Calculated properties

crystal & symmetry & theory & plasma frequency [eV] & square root of the mean-square Fermi velocity [×10⁵ m/s] & product of resistivity and mean free path [×10⁻¹⁶ Ω m²] & ωp,min [eV] & largest principal plasma frequency [eV] & product of resistivity and electron mean free path along the most favourable axis [×10⁻¹⁶ Ω m²] \\
\hline
Ba4NiOs2O12 & R-3m & r2SCAN+U & 0.56 & 0.90 & 151 & 0.54 & 0.57 & 148 \\